Calculated properties

crystal, symmetry, system, functional, remark, result
β-Mn-type Mo3Al2C, -, (110)-oriented surface, the study of adsorption in HSE06 (starting from r2SCAN's structures), -, H adsorption energy (HSE06) -0.97 eV
Mg2CdTe3, Cc, (010)-oriented surface, the study of adsorption in HSE06 (starting from r2SCAN's structures), -, H adsorption energy (HSE06) 1.67 eV
Rh2Be2Zn, I4/mmm, (001) surface, the study of adsorption in HSE06 (starting from r2SCAN's structures), -, H adsorption energy (HSE06) -0.40 eV; HSE06 adsorption energy of CO -1.11 eV; HSE06 adsorption energy of H relative to that of CO 0.71 eV
Ti6AlSn, P-6m2, (0001)-oriented surface, the study of adsorption in HSE06 (starting from r2SCAN's structures), on one of two sides that nearly tie, H adsorption energy (HSE06) -1.57 eV
KSnO2, P-1, (010) surface, the study of adsorption in HSE06 (starting from r2SCAN+rVV10's structures), at this coverage, H adsorption energy (HSE06) 1.16 eV
YMoO3, Pnma, (100) surface, the study of adsorption in HSE06 (starting from r2SCAN's structures), -, H adsorption energy (HSE06) -0.90 eV
thorium nitride chloride, P4/nmm, (001)-oriented surface, the study of adsorption in HSE06 (starting from r2SCAN+rVV10's structures), -, H adsorption energy (HSE06) 2.23 eV
CsAlTe3, P21/c, (100)-oriented surface, the study of adsorption in HSE06 (starting from r2SCAN+rVV10's structures), -, H adsorption energy (HSE06) 1.08 eV